| crystal | symmetry | functional | result |
|---|---|---|---|
| C2Ge3Si7 | Cm | DFT-r2SCAN | E$_f$ 0.51 eV/atom |
| MgZnSe2 | P3m1 | DFT-PBE | directionally averaged hole effective mass (harmonic mean) 0.357 m_0 |